formula; space group; system; theory; valence band maximum below the vacuum level [eV]
chalcopyrite CdSnAs2; I-42d; (110) surface; r2SCAN+rVV10; 5.18
NiW2S4F2; P-3m1; (0001) surface; r2SCAN; 5.91
(120)-oriented orthorhombic Fe2SSe3 surface; Pmn2_1, No. 31; without spin polarization; r2SCAN+rVV10; 4.95
(0001)-oriented rhombohedral GeSbSe3 surface; R-3, No. 148; -; r2SCAN+rVV10; 5.36
(10-10)-oriented hexagonal CuLuO2 surface; P6_3/mmc, No. 194; -; r2SCAN; 4.71
(10-1)-oriented monoclinic Cu2O11Ta4 surface; C2/c, No. 15; -; r2SCAN+U; 6.47
LaHTe; P-6m2; (11-22) surface; r2SCAN; 4.63
(100)-oriented orthorhombic Bi2S4Sn surface; Pnma, No. 62; -; r2SCAN; 5.35
(101)-oriented monoclinic CaCeLa2N4 surface; C2/m, No. 12; -; r2SCAN; 3.04
(0001)-oriented rhombohedral GaO3Sc surface; R-3, No. 148; -; r2SCAN; 7.02
(10-1)-oriented monoclinic Li2O3V surface; C2/m, No. 12; -; r2SCAN; 4.18
(011)-oriented monoclinic F4N2O2Zn surface; P2_1/c, No. 14; -; r2SCAN+rVV10; 6.35
(0001)-oriented hexagonal BNa3Se3 surface; P6_3/m, No. 176; -; r2SCAN; 5.33
Si11As4; F-43m; (100) surface; r2SCAN; 4.87
(0001)-oriented rhombohedral Fe2KO6Sb surface; R-3, No. 148; -; r2SCAN+U; 4.14
Ag3VSe4; P-43m; (100) surface; r2SCAN; 4.39
(110)-oriented orthorhombic Al2MgN4Si surface; Pmn2_1, No. 31; -; r2SCAN; 5.06
(10-1)-oriented monoclinic Bi2O6S surface; C2/c, No. 15; -; r2SCAN; 6.13
(111)-oriented triclinic Lu4O12Zr3 surface; P-1, No. 2; -; r2SCAN; 6.34
(010)-oriented orthorhombic PtSeSn surface; Pca2_1, No. 29; -; r2SCAN; 5.51
(120)-oriented orthorhombic AsGa2Sb surface; Pmn2_1, No. 31; -; r2SCAN; 4.90
(001)-oriented tetragonal Ba2Bi6O8Se3 surface; P-4m2, No. 115; -; r2SCAN+rVV10; 4.52
(10-1)-oriented monoclinic LiO18Sn5Sr3Y3 surface; P2_1/m, No. 11; -; r2SCAN; 6.36
(001)-oriented monoclinic S3SbSc surface; P2_1/m, No. 11; -; r2SCAN+rVV10; 5.78